DFT results

Compound & Case & Functional & Remark & Result \\
\hline
hydroxylated (101) surface of α-cristobalite SiO$_{2}$, 4.9 OH nm⁻², all single silanols & reaction O-H* + RuCpEt(CO)2 → O-Ru(C5H5)(CO)2* + C2H6 (first ligand exchange), 1.63 nm² surface cell & transition-state theory on HSE06-D3(BJ)//r²SCAN+rVV10 & r2SCAN+rVV10 missed its lab check on barriers & log10 of the rate constant of crossing the barrier in s⁻¹ (from the adsorbed state, 100 °C) -4.0; log10 of the rate constant of crossing the barrier in s⁻¹ (from the adsorbed state, 200 °C) -0.4; log10 of the rate constant of crossing the barrier in s⁻¹ (from the adsorbed state, 300 °C) 1.9; log10 of the rate constant of crossing the barrier in s⁻¹ (from the adsorbed state, 400 °C) 3.5 \\
otherwise hydrogen-terminated Si(110) surface & reaction SiCl3* + H* → SiCl2* + HCl(g) (elimination from an adsorbed fragment; the group's Cl leaves with the other site's H, and its Si atom bonds to that site) at two bonded surface atoms (Ge-SiCl3 and Ge-H), 1.25 nm² supercell & transition-state theory on r²SCAN+rVV10 & not checked against measurements; the saddle may be that of another motion & log10 of the rate constant of crossing the barrier in s⁻¹ (400 °C) -5.4; log10 of the rate constant of crossing the barrier in s⁻¹ (600 °C) -0.8; log10 of the rate constant of crossing the barrier in s⁻¹ (800 °C) 2.0; log10 of the rate constant of crossing the barrier in s⁻¹ (1000 °C) 4.0 \\
Si(100) (2×1) surface with two H per dimer, one on each dimer atom & reaction Si-H* + SiCl4 → Si-SiCl3* + HCl (ligand exchange on a hydrogen-ended surface), 1.18 nm² surface cell & transition-state theory on r²SCAN+rVV10 & not checked against measurements & log10 of the rate constant of crossing the barrier in s⁻¹ (from the adsorbed state, 300 °C) -4.4; log10 of the rate constant of crossing the barrier in s⁻¹ (from the adsorbed state, 400 °C) -1.8 \\
OH-terminated α-Al$_{2}$O$_{3}$(0001) with a bridging-OH coverage of 15.3 per nm² & reaction O-AlMe(OiPr)* → O-AlHMe* + Me2C=O (β-hydride elimination; following O-H* + AlMe2(OiPr) → O-AlMe(OiPr)* + CH4; the grafted Al is bonded to one O and one OH of the surface), 1.37 nm² surface cell & transition-state theory on r²SCAN+rVV10 & not checked against measurements; a lower path may exist; the products lie above the transition state & log10 of the rate constant of crossing the barrier in s⁻¹ (100 °C) -15.9; log10 of the rate constant of crossing the barrier in s⁻¹ (200 °C) -9.7; log10 of the rate constant of crossing the barrier in s⁻¹ (300 °C) -5.6; log10 of the rate constant of crossing the barrier in s⁻¹ (400 °C) -2.7 \\
clean Ge(001)-2×1 & reaction AsH3(g) → AsH2* + H* (dissociative adsorption; AsH2 goes to the Ge atom and H to the Sn atom) at neighbouring atoms of two dimers in one row (bare Ge and bare Sn), 2.56 nm² cell & transition-state theory on RPBE//r²SCAN+rVV10 & r2SCAN+rVV10 missed its lab check on barriers; the adsorbed state is at another site & log10 of the rate constant of crossing the barrier in s⁻¹ (from the adsorbed state, 300 °C) 7.1 \\
4H-polytype SiC, (000$\bar{1}$) surface with bilayer steps, remaining dangling bonds terminated by H & reaction SiH2(g) + CH3* → CH2(SiH3)* (insertion in a surface bond) at a surface Si atom at a step's edge, H on an adjacent Si, 2.62 nm² surface cell & transition-state theory on HSE06-D3(BJ)//r²SCAN+rVV10 & not checked against measurements & log10 of the rate constant of crossing the barrier in s⁻¹ (from the adsorbed state, 1100 °C) 8.7; log10 of the rate constant of crossing the barrier in s⁻¹ (from the adsorbed state, 1350 °C) 9.3; log10 of the rate constant of crossing the barrier in s⁻¹ (from the adsorbed state, 1600 °C) 9.7 \\